- F loss from adsorbed Mo(NH2)F5 to give Mo(NH2)F4* and F* on β-Mo2N(001) with Mo/N termination: rev-vdW-DF2 breaking Mo-F bond distance at the TS 2.45 Å, imaginary frequency of the transition state (magnitude, rigid slab) 218 cm⁻¹, net Bader charge of the adsorbate at the transition state -1.59 e, ZPVE correction to the forward barrier height -0.02 eV
- the reaction MoOF2* → MoOF* + F* on Mo(111): rev-vdW-DF2 breaking Mo-F bond distance at the TS 3.15 Å, imaginary frequency of the transition state (magnitude, rigid slab) 38 cm⁻¹, net Bader charge of the adsorbate at the transition state -1.70 e, ZPVE correction to the forward barrier height -0.02 eV